First-principles data

- LuYNi2Sn (space group Pmmn): DFT-r2SCAN magnetic moment 0.0 μ_B/atom
- Mn$_3$Co$_8$Si$_5$ (space group No. 221): DFT-r2SCAN magnetic moment 1.1 μ_B/atom
- Li$_2$CoInO$_4$ (space group No. 91): r2SCAN+U magnetic moment 0.0 μ_B/atom
- LaMn2SiC (space group Cmcm): DFT-r2SCAN magnetic moment 0.0 μ_B/atom
- LuTaO$_4$ (space group No. 88): HSE06+D3 magnetic moment 0.0 μ_B/atom
- Zr2Mo3B14 (space group P-6m2): DFT-r2SCAN magnetic moment 0.0 μ_B/atom
- Mg(SO$_3$F)$_2$·4H$_2$O (space group No. 12): r2SCAN+rVV10 magnetic moment 0.0 μ_B/atom
- FePtAu (space group No. 99): DFT-r2SCAN magnetic moment 0.0 μ_B/atom